Relaxed structures from a DFT study of a free-standing (101) film of 6 cation layers cut from polar orthorhombic (Pca21) HfO2; polar axis c, bare

They can include metastable forms, forms that only their symmetry keeps from distorting, and reference structures, such as a clean host or a free molecule. Many lattices were held, and may come from another functional. Learned potentials proposed many of the starting structures, and made any amorphous part.

A film (12 Hf and 24 O atoms), relaxed in r2SCAN+rVV10:
36
Lattice="5.0147 0 0 0 7.2581 0 0 0 25.2" pbc="T T F"
O 1.966 5.924 7.014
O 4.587 3.242 7.776
O 2.123 2.092 7.913
Hf 1.262 4.234 7.873
Hf 1.321 0.207 8.148
O 0.088 5.816 8.607
Hf 3.653 2.39 9.346
O 2.38 4.253 9.518
O 0.075 0.986 9.624
O 2.521 7.221 9.686
Hf 3.822 5.642 10.131
O 4.76 3.824 10.488
O 2.489 2.183 11.095
Hf 1.4 0.428 11.516
O 4.846 6.393 11.68
Hf 1.332 3.732 11.782
O 2.436 5.501 11.796
O 0.32 1.926 12.424
O 2.607 0.328 13.115
O 0.252 4.423 13.445
O 2.662 3.521 13.521
Hf 3.732 5.757 13.489
Hf 3.819 1.801 13.782
O 4.823 0.035 14.38
Hf 1.354 3.731 15.18
O 2.607 5.57 15.202
O 2.314 1.642 15.426
O 4.666 2.626 15.471
Hf 1.251 7.183 15.954
O 0.228 5.31 16.114
O 2.253 3.678 16.942
Hf 3.668 1.97 17.178
Hf 3.59 5.16 17.187
O 0.187 0.74 17.345
O 2.743 7.011 17.438
O 4.318 3.547 18.186
